Simulation summary

According to r2SCAN, rock salt LaTe (-1.5% biaxial strain in the (111) plane) has a 300 K lattice-scattering resistivity in the basal plane of 27.89 uOhm cm, a phonon contribution to the c-axis resistivity at 300 K of 26.86 uOhm cm, a λ_e-ph of 0.438 and an electron mean free path (EMFP) at 300 K of 5.383 nm. Measurements on unstrained LaTe (NaCl type, Fm-3m) find a resistivity of 50 μΩ cm.

According to PBEsol, Ag (Fm-3m) (+1.5% biaxial strain in the (001) plane) (remark: doubtful: the k-mesh, or the interpolation on it, may be too coarse) has a crystallographic density D_x of 10.72 g/cc, an average nearest-neighbor distance of 2.851 Å, a minimum distance from Ag to its nearest neighbors of 2.851 Å and an out-of-plane strain normal to (001) of -2.542 %. As measured, unstrained Ag (cubic close-packed, Fm-3m) has a density of 10.5 g/cm³.

At the PBEsol level, ZnTe (F-43m) shows an orientation-averaged phonon thermal conductivity at 300 K of 22.14 W m⁻¹ K⁻¹ and a κ_l,avg (300 K, no isotope scattering) of 23.44 W m⁻¹ K⁻¹. When it is measured, the thermal conductivity is 0.18 W/(cm K) (cubic, 300 K).

At the PBEsol level, Si3C (P-4m2) shows a crystallographic density D_x of 2.744 g/cc, an average nearest-neighbor distance of 2.051 Å, an average nearest-neighbor distance around Si (CN = 4) of 2.175 Å and an average nearest-neighbor distance around C (CN = 4) of 1.976 Å.

According to LDA, Al2GaPSb2 (Cm) (on the lattice of GaAl2AsSb2) has a hole effective mass (harmonic mean over directions) of 0.161 m_0.

According to PBEsol, ScInN2 (P3m1) has a minimum optical phonon frequency ω_min at the Γ point (imaginary modes negative) of 121.5 cm-1, a mean high-frequency relative permittivity of 6.903 and a static refractive index n(0) averaged over directions of 2.627.

At the r²SCAN+D4 level, rock salt NaF (-3% uniaxial strain along [110]) shows a hole effective mass (harmonic mean over directions) of 2.333 m_0, an energy difference ΔE with respect to the unstrained lattice of 3.181 meV/atom and a stress along the uniaxial loading direction (positive for tension) of -2.577 GPa.

At the HSE06@PBE level, K2S (Fm-3m) (+2% uniaxial strain along [111]) shows a calculated E_g (direct) of 3.517 eV.

According to BLYP, B1 ZrC (+2.25% biaxial strain in the (001) plane, other dimensions held) has a density of states N(E) averaged over approximately E_F ± 0.2 eV of 0.154 states/eV per atom, a mean Fermi velocity ⟨v_F⟩ of 5.477 10⁵ m/s, a Drude plasma energy ħω_p averaged over directions of 2.977 eV, an ω_p (basal plane) of 2.997 eV, a Drude plasma energy ħω_p along the c axis of 2.937 eV and an orientationally averaged ρλ figure of merit of 34.51 10⁻¹⁶ Ω m².

At the PBEsol level, Lu (P63/mmc) shows an a of 3.449 Å, a lattice parameter c of 5.358 Å, a crystallographic density D_x of 10.53 g/cc and an average nearest-neighbor distance of 3.338 Å. Experimentally, it has a = 3.5, c = 5.55 Å (cph) and a density of 9.835 g/cm³ (hcp, 298 K).

At the PBEsol level, CsAu (Pm-3m) shows an a of 4.151 Å, a crystallographic density D_x of 7.660 g/cc, an average nearest-neighbor distance of 3.595 Å, a minimum distance from Au to its nearest neighbors of 3.595 Å and a maximum distance from Au to its first-shell neighbors of 3.595 Å. As measured, CsAu (Pm-3m) has a = 4.262 Å (CsCl type) and a density of 7.065 g/cm³ (CsCl type).

At the LDA level, InAl3Sb4 (P-43m) shows an AlSb–InSb mixing energy (F-43m endmembers as reference) of 4.589 meV/atom.